First-principles data

the gas-phase reaction SiH3(nBu) → SiH3 + nBu was studied in a collision-limit estimate on ωB97M-V//PBE0-D3(BJ) (remark: not checked against measurements), where its common logarithm of an upper bound on the high-pressure-limit rate constant in s⁻¹ at 200 °C equals -20.5, its common logarithm of an upper bound on the high-pressure-limit rate constant in s⁻¹ at 300 °C equals -13.6 and its common logarithm of an upper bound on the high-pressure-limit rate constant in s⁻¹ at 400 °C equals -8.7.

One impact of a neutral 25 eV He atom on clean (100) surface of tungsten (normal incidence, impact parameters 0.77 Å to top-layer W and 1.23 Å to W at depth 1.5 Å, slab at 0 K, depth measured from the topmost host atom, positive inward) was studied in r²SCAN molecular dynamics (remark: one trajectory, not a mean), where its distance between the projectile and the closest atom at time 12.6 fs equals 1.82 angstrom, its distance between the projectile and the closest atom at time 14.6 fs equals 1.79 angstrom, its distance between the projectile and the closest atom at time 18.5 fs equals 1.01 angstrom, its distance between the projectile and the closest atom at time 20.1 fs equals 1.25 angstrom, its distance between the projectile and the closest atom at time 27.5 fs equals 1.35 angstrom and its distance between the projectile and the closest atom at time 31.7 fs equals 2.41 angstrom.

Within LAK, D024 HfPt3 (P63/mmc) (r2SCAN structure) is found to have a resistivity–mean free path product for transport along a, constant-λ approximation of 92.3 ×10⁻¹⁶ Ω m², a resistivity–mean free path product for transport along c, constant-λ approximation of 47.5 ×10⁻¹⁶ Ω m² and a ρλ product (constant mean free path, from the direction-averaged conductivity) of 70.2 ×10⁻¹⁶ Ω m².

The reaction O(surface) + 2 HCl(g) → 2 Cl(surface) + H2O(g) on initially bare α-quartz SiO2(0001), closed by siloxane bridges, after replacing 2.8 O per nm² by 2 Cl each (1.44 nm² cell) was studied in (RPA+rSE)@PBEsol//r²SCAN+rVV10 (remark: not checked against measurements; a rebuilt layer, which a real surface needn't reach), where its coverage-averaged reaction energy, 0 → this coverage equals 0.32 eV.

Within transition-state theory on HSE06-D3(BJ)//r²SCAN+rVV10, the reaction O-H* + Hf(NMe2)4 → O-Hf(NMe2)3* + HNMe2 (Hf(NMe2)4 = tetrakis(dimethylamido)hafnium) at a full inhibitor layer of bis(dimethylamino)dimethylsilane (bound by SiMe2(NMe2)2 + H* → SiC4H12N* + C2H7N; 2.0 per nm²) on a-TiO₂ (4.1 OH/nm²) (lateral cell area 1.46 nm², under 10 Pa of gas) (remark: not checked against measurements; from a constrained structure, not a true saddle; one patch of a glass that a learned potential made; the true top may be higher; with estimated vibrations) is found to have an Ea(from adsorbed state, 250 °C) in the Arrhenius rate law of 0.75 eV, a decadic logarithm of the rate coefficient in s⁻¹ for reaction out of the adsorbed state at 250 °C of 2.0, a log kb (base 10, backward reaction, s⁻¹) at 250 °C of 1.0 and a log10 of the fraction of impinging molecules that react at 250 °C of -8.5.

Within ωB97M-V/SMD//B3LYP-D4, the aqueous cleavage of the Si-O bond of Si(OH)3-OB(OH)2 (a cluster model of borosilicate glass) by water (3 further explicit waters, in pure water, associative path) (remark: this method missed its lab check) is found to have an electronic energy of the post-reaction complex with respect to the separated reactants of -49.8 kJ mol⁻¹.

a free-standing (010) slab of polar orthorhombic (Pca21) ZrO₂ with 6 cation layers (polar axis ∥ c, double-sided H₂O adsorption at 2 per 27 Å² per face) was studied in r²SCAN+rVV10 (remark: not checked against measurements; sensitive to the arrangement of H), where its magnitude of the vacuum-level offset between the two faces equals 0.00 eV and its ΔIP vs. bare film (bulk VBM reference, mean of both surfaces) equals -0.45 eV.

Within r²SCAN with HSE06 band edges, F on N's site in BN (F-43m) is found to have a no-phonon line energy for hole trapping by the defect in charge state +1 of 3.97 eV, a relaxation energy for hole capture in charge state +1 of 0.32 eV, a mean energy of the phonons coupled to hole capture by a centre of charge +1 of 128 meV, a Huang–Rhys factor (lower bound) for hole capture in the +1 charge state of 2.5, a classical activation energy for non-radiative capture of a hole by the defect with charge +1 of 10.28 eV and a luminescence band width at room temperature for capture of a hole by the defect with charge +1 of 0.48 eV.

Within scalar-relativistic MP2, a neutral Al atom interacting with a neutral Si atom in vacuum (b = 0 trajectory on the lowest electronic state found, as a function of relative translational energy) (remark: not checked against measurements) is found to have an apsis of the collision at 1000 eV of 0.3787 angstrom and an apsis of the collision at 3000 eV of 0.2321 angstrom.

Within r²SCAN+rVV10, a C atom (in C3H8HfN; bonded to 3 H and C) of the adsorbed product of the step O-H* + (O)2Hf(NEtMe)2* → (O)3Hf(NEtMe)* + HNEtMe (earlier: Hf(NEtMe)4 binds at O-H and loses NEtMe as HNEtMe, then the grafted group loses NEtMe as HNEtMe to another O-H) on hydroxyl-terminated α-Al₂O₃(0001) at a bridging OH coverage of 15.3 nm⁻² (θ = 0.73 nm⁻²) (remark: the product may have lower forms) is found to have a shortest C-H bond distance of 1.09 angstrom, a largest bonded C–H distance of 1.10 angstrom, a C–C bond length of 1.52 angstrom and a vertical offset Δz from the highest non-H atom of the pre-adsorption surface of 3.2 angstrom.

Within r²SCAN, an O atom (bonded to 1 In, 1 Ga and 1 Zn; to 2 In, 1 Ga and 1 Zn without the defect; 3.76 Å from the defect) at an O vacancy (charge 0; the missing O was bonded to 3 In and 1 Ga; nearest metals In at 2.0 Å, Ga at 2.0 Å, In at 2.2 Å, In at 2.5 Å and Zn at 3.5 Å) in a-InGaZnO₄ (low density, 4.75 g/cc) (remark: such values missed their lab check; a learned potential made the glass) is found to have a ¹⁷O QCC (C_Q) of 4.42 MHz and an electric-field-gradient (EFG) asymmetry η of 0.41.

F on O's site in amorphous In-Ga-Zn oxide (In:Ga:Zn = 2:1:1) (at an O site originally bonded to Ga at 1.83 Å, Ga at 1.84 Å, Zn at 2.03 Å) was studied in HISS (remark: a learned potential made the glass; not checked against measurements; one site in one model; includes a lasting rearrangement of the glass), where its transition level ε(+/-) measured down from the CBM equals -0.64 eV.

The reaction N-WCl4* + NH3 → N-WCl3(NH2)* + HCl (co-reactant's ligand exchange; following N-H* + WCl5 → N-WCl4* + HCl; the grafted W is bonded to one N of the surface; one surface proton has also moved) on β-Si₃N₄(0001) terminated with 6.0 NH₂ and 6.0 NH groups per nm² (lateral cell area of 1.50 nm²) was studied in r²SCAN+rVV10 (remark: this method missed its lab check on barriers), where its surface reaction barrier from the adsorbed reactant, E_act equals 1.17 eV, its ETS − E(separated reactants) equals 0.19 eV, its reverse activation barrier with an intermediate as starting state equals 0.59 eV and its overall activation energy, largest rise from any state to a later one, with desorption included equals 1.72 eV.

Within LAK, the zirconium copper silicide ZrCuSi₂ (P4/nmm) (r2SCAN-optimized geometry) is found to have a vF (Fermi-surface average) of 5.96 ×10⁵ m/s.

splitting of chemisorbed Al(CH₃)Cl into adsorbed Al(CH₃) and a chlorine adatom on Al-terminated Al₃Ta(110) was studied in optB88-vdW//rev-vdW-DF2 (remark: the same calculation in rev-vdW-DF2 missed its lab check; the top lies below the separated reactants or products), where its transition-state energy relative to the adsorbed reactant equals 0.36 eV.

Aluminum-site magnesium in rhombohedral LaAlO₃ (ground-state configuration in each charge state) was studied in HSE (remark: not checked against measurements), where its transition level ε(0/-) measured from the VBM equals 0.29 eV.

The reaction [C6H13S]* + HfCl4 → Cl* + [C6H13S]HfCl3 at a full inhibitor layer of hexanethiol (bound by HexSH → C6H13S* + ½ H2; 6.1 per nm²), less one molecule per cell, on clean copper (111) surface (lateral cell area 1.48 nm², under 10 Pa of gas) was studied in transition-state theory on optB88-vdW//r²SCAN+rVV10 (remark: not checked against measurements; from a constrained structure, not a true saddle; the products lie above the transition state; the top may be a constrained point on the way into the layer; with estimated vibrations), where its log10(r_net / s⁻¹) per site at 150 °C, competing reactions neglected equals -10.1, its log10(r_net / s⁻¹) per site at 250 °C, competing reactions neglected equals -7.4 and its log10(r_net / s⁻¹) per site at 350 °C, competing reactions neglected equals -6.2.

Within HSE06 (relaxed in HSE06), H_i in a-In-Ga-Zn-O (In:Ga:Zn = 3:2:1) (S2 (174-atom structural model)) (remark: a learned potential made the glass; the activation energy is too high, to judge by measurements) is found to have a minimax barrier for long-range diffusion starting at the lowest-energy site, charge state +1 of 1.09 eV.

Within scalar-relativistic r²SCAN, an isolated pair of neutral C and Fe atoms (lowest electronic state found, relative to the separate atoms) (remark: not checked against measurements) is found to have an interatomic potential at 0.8 Å of 49.33 eV, an interatomic potential at 0.9 Å of 25.45 eV, an interatomic potential at 1 Å of 12.12 eV, an interatomic potential at 1.1 Å of 4.455 eV, an interatomic potential at 1.2 Å of -0.014 eV and an interatomic potential at 1.3 Å of -2.510 eV.

an O vacancy near the interface of Al2O3 on Ga-terminated GaAs(001) (0.1 Å into the amorphous Al2O3 from interface 1, the upper cation-terminated (001) face of GaAs against Al2O3, total charge 0, reaction: the O vacancy + H2 → 2 H on its cations) was studied in RPBE + transition-state theory with a kT/h prefactor (remark: one path at one site in one model; not checked against measurements), where its log10(kf/s⁻¹) with zero-point energy correction at 125 °C equals 7.8, its log10(kf/s⁻¹) with zero-point energy correction at 400 °C equals 10.1, its log10 k_−1 (k_−1 in s⁻¹, reverse step, ZPE-corrected) at 125 °C equals -2.6 and its log10 k_−1 (k_−1 in s⁻¹, reverse step, ZPE-corrected) at 400 °C equals 4.0.

Within PW6B95-D3(BJ)//ωB97X-D3(BJ), the gas-phase protolysis CoCp(CO)2 + HI → CoI(CO)2 + CpH (remark: the same calculation in ωB97M-V missed its lab check on activation energies) is found to have a ΔH‡(298 K) relative to separated reactants on the triplet surface of 54.0 kJ mol⁻¹.

the ScCl₃ + N₂H₄ → Sc(NH₂NH)Cl₂ + HCl protolysis transition state in the gas phase (on the singlet potential energy surface) was studied in ωB97X-D3(BJ), where its forming H–Cl bond length equals 1.31 angstrom and its H–Cl Mayer bond order (forming bond) equals 0.88.

a thin-film AlN(0001) capacitor (wurtzite phase, SrO-terminated SrNbO₃(001) electrodes, short-circuited) (8 cation layers in the film, cubic perovskite-type SrNbO₃ strained to the film's in-plane lattice, sharp-interface monodomain model) was studied in r²SCAN+rVV10 (remark: not checked against measurements; the electrode is strained by up to 5.7%; an electrode reconstructed), where its P⊥ (E = 0, mid-film structure, vs. layered hexagonal) equals 125.0 μC/cm² and its out-of-plane strain ε33 at the film's midplane (reference: bulk at the same in-plane lattice) equals -0.9 %.

A Zn atom (bonded to 4 O; 2.36 Å from the defect) at interstitial H (charge +1; as a hydroxyl; nearest metals Zn at 2.4 Å, Ga at 2.4 Å, Ga at 2.5 Å, Ga at 2.5 Å and Zn at 2.6 Å) in amorphous In-Ga-Zn-O (In:Ga:Zn = 1:3:6) was studied in LAK on r²SCAN geometries (remark: such values missed their lab check; a learned potential made the glass; includes a lasting rearrangement of the glass), where its C_Q (e²qQ/h) of ⁶⁷Zn equals 18.8 MHz.